* InGaZnO<sub>4</sub> in the amorphous state, O atom (of a hydroxyl; neighbours Zn at 1.94 Å (which has 4 O), Ga at 1.94 Å (5 O); H at 0.994 Å; 0.99 Å from the defect) at interstitial H (charge -1; as a hydroxyl; nearest metals Zn at 2.4 Å, Ga at 2.5 Å, Ga at 2.7 Å, Zn at 2.9 Å and Zn at 2.9 Å): LAK ΔSCF on r2SCAN geometries (remark: a learned potential made the glass; it may ionize in a larger cell; metals trap two of the electrons, and in HSE06 such forms are almost never as stable as charge +1; without the cell's charged background, about 0.2 eV higher per unit of positive charge) O 1s chemical shift in binding energy, referenced to the average of all O sites in the defect-free film 1.13 eV